Simulation summary

TPSSh gives neutral Ga on the In site (site 2 of 3) in ordered In0.6Ga0.4N (R3m) (30-site supercell) a calculated widest gap near the Fermi level of 0.638 eV and a calculated gap between filled and empty levels of 0.638 eV.
GGA-PBEsol predicts that Sc3VIr12 intermetallic (Im-3m) has a volume of 14.5 Å³ per atom.
PET-MAD-S 1.6 (machine-learned potential) predicts that Au2GeSb (Pmmn) has a formation energy of 0.09 eV per atom.
PET-OMAD-S (machine-learned potential) predicts that CaGaI3 (calcium gallium iodide) (C2/m) has a shear modulus (Hill average) of 6.41 GPa, a Young's modulus (Hill average) of 15.93 GPa, a Poisson's ratio (Hill average) of 0.243, a longitudinal speed of sound in a polycrystal of 2.129 km/s, a transverse speed of sound in a polycrystal of 1.240 km/s and an elastic Debye temperature of 120.7 K.
r²SCAN gives Cd incorporated on the In sublattice (8-fold site) in SrFe2In3 intermetallic (Cmcm) (1 in every 12 substituted) (remark: not the ground state) a lattice constant a of 11.10 Å, a lattice constant b of 9.054 Å, a lattice constant c of 5.454 Å, a mean distance from the doped site to its 8 nearest neighbours of 2.854 Å and a change in volume per atom of 0.081 %.
GGA-PBEsol gives a neutral vacant Zr site (site 2 of 2) in ZrCuAl intermetallic (P-6m2) (36-site supercell) a density of states within about 0.4 eV of the Fermi level of 0.701 states/eV per atom.
GGA-PBEsol gives a (110) film of CaHg (about 10 Å thick, with Zn for the outermost Hg) a mean distance to the nearest neighbour of 3.080 Å, a height between the outermost atoms of 7.947 Å and a distance from a replaced site to the nearest atom of the rest of the film of 3.050 Å.
GGA-PBEsol predicts that Ta2Rh3Ni3 intermetallic (Pmmm) has a density of states within about 0.4 eV of the Fermi level of 0.581 states/eV per atom.
LDA predicts that Ca4Ag3AuPb8 intermetallic (I-42m) (remark: doubtful: it includes the strain energy of another functional's geometry) has an energy of mixing from CaAgPb2 and CaAuPb2 in the P4/nmm structure of -1.325 meV/atom.
r²SCAN gives Ti3Fe4P4 (titanium iron phosphide) (Immm) a density of states within about 0.4 eV of the Fermi level of 0.661 states/eV per atom.
r²SCAN+rVV10 predicts that the (001) surface plane of YNi4Sn6 intermetallic (I-42m) (9.3 Å thick film) has a work function of 4.66 eV.
GGA-PBEsol predicts that the (11-20) surface plane of Ir3Co intermetallic (R-3m) (4.0 Å thick film) has a work function of 4.88 eV.
LDA predicts that SrHfIr2Al (I-4m2) has a density of states within about 0.4 eV of the Fermi level of 0.505 states/eV per atom.
HISS gives the (101) surface plane of SrB2C2 (I4/mcm) (8.9 Å thick film) an ionization energy of 4.18 eV.
TM predicts that Mg3In2SnO8 (magnesium indium tin oxide) (Cm) has a calculated widest gap near the Fermi level of 1.548 eV and a calculated gap between filled and empty levels of 1.548 eV.
r²SCAN+SOC gives Pd incorporated on the Sn sublattice in yuanjiangite (AuSn) (25% Pd substitution) a density of states within about 0.4 eV of the Fermi level of 0.452 states/eV per atom.
GGA-PBEsol gives ordered AgAlS1.5Te0.5 (C2) an elastic Debye temperature of 242.2 K.
B1WC predicts that a neutral Cd-on-Te antisite (site 1 of 5) in MgCd5STe5 (P3m1) (36-atom cell) has a calculated widest gap near the Fermi level of 0.807 eV, a calculated gap between filled and empty levels of 0.000 eV and a largest spin moment on one atom of 0.160 μB.
BEEF-vdW gives CrIn2Se2S2 (Imma) (remark: doubtful: it includes the strain energy of another functional's geometry) an energy of mixing from CrIn2Se4 and CrIn2S4 in the Imma structure of 0.740 meV/atom.
PBEsol+DMFT predicts that the (10-10) surface plane of Sc2Fe3Al intermetallic (P63/mmc) (4.3 Å thick film) has a largest lasting moment of a d shell in the paramagnet of 2.282 μB and a largest instantaneous moment of a d shell of 2.538 μB.
MACE-MPA-0 (machine-learned potential) gives MgCdZn4O6 (magnesium cadmium zinc oxide) (C2/m) a bulk modulus of 149 GPa.
BEEF-vdW predicts that the (100) surface plane of bismuth oxyselenide (C2/c) (8.3 Å thick film) has a calculated band gap of 1.86 eV.
SOGGA gives AuCu7Sn8 intermetallic (P2/m) a density of states within about 0.4 eV of the Fermi level of 0.336 states/eV per atom.
RS-DDH predicts that zinc metagermanate ilmenite has a calculated widest gap near the Fermi level of 5.136 eV and a calculated gap between filled and empty levels of 5.136 eV.